{"compound": "an O vacancy with added H near the interface of HfO2/SiO2 on Si0.75Ge0.25(001) strained to Si", "system": "0.1 Å into the amorphous SiO2 from interface 1, the upper (001) face of Si0.75Ge0.25 against SiO2", "method": "hybrid DFT (HSE06)", "remark": "one site in one model; not checked against measurements", "binding energy (positive if bound) relative to interstitial H 6.6 Å into the Si0.75Ge0.25 (Fermi level at the VBM of Si0.75Ge0.25) [eV]": 0.77, "binding energy (positive if bound) relative to interstitial H 6.6 Å into the Si0.75Ge0.25 (Fermi level at mid-gap of Si0.75Ge0.25) [eV]": 0.77, "binding energy (positive if bound) relative to interstitial H 6.6 Å into the Si0.75Ge0.25 (Fermi level at the CBM of Si0.75Ge0.25) [eV]": 0.55}